ZrSiO<sub>4</sub> (I-4m2, tetragonal), fixed ZrTiO<sub>4</sub> cell | GW (G0W0 from PBE) | calculated band gap 5.01 eV; vs measured: unstrained ZrSiO4 (amorphous): band gap = 6.0 eV
GaSb<sub>3</sub>SeTe<sub>5</sub>, free-standing 2D crystal | HSEsol | calculated band gap 0.57 eV
MnNiB2P2 (Pm), -1.2% biaxial strain in the (010) plane | DFT (PBEsol) | calculated band gap 0.00 eV
NbW<sub>2</sub>MoSe<sub>8</sub> (Pmm2, orthorhombic), uniaxially strained by +2% along [001], zero transverse strain | GFN1-xTB (tight binding) | calculated band gap 0.00 eV